At the r2SCAN on HSE06 geometries level, interstitial B in monoclinic HfO2 in P21/c (charge -2, spin 1/2, about C1 symmetry, nucleus: Hf with 7 O at 2.05 to 2.24 Å, 4.72 Å from the atom with the most spin) (remark: hardly checked against measurements for such a metal; this charge is never the stable one; the orbital term is left out, and may be large; the isotropic part lacks core polarization) shows a ¹⁷⁷Hf Fermi contact hyperfine interaction of 19.5 MHz and a ¹⁷⁷Hf anisotropic hyperfine parameter b (A∥ = a + 2b) of 1.29 MHz.